At the r2SCAN+rVV10 level, the (320) facet of pyrite-type N2Sn shows an E_surf of 2.09 J m⁻².